compound & case & functional & remark & barrier to reach the tetragonal phase [meV per formula unit] \\
\hline
polar Pca2₁ ZrO$_{2}$ containing Ba on 6.25% of cation sites together with compensating O-site vacancies on 3.12% of O sites & (001)-oriented film at 0% epitaxial strain, biaxial, one Zr$_{30}$Ba$_{2}$O$_{62}$ special quasirandom structure, uniform switching through the t-phase & r2SCAN+rVV10 & not checked against measurements; the tetragonal structure is distorted; the reversed state isn't stable & 39.9 \\